Calculated properties

## V_O+H complex in a-InGaO with In:Ga = 1:2, average over sites
r²SCAN results
remark: a learned potential made the glass; not checked against measurements; leaves out levels buried in the valence band, so may be too shallow; some of its traps are shallow in r2SCAN, and may ionise in a larger cell
occupied Kohn–Sham defect level relative to the CBM, q = -1: -0.55 eV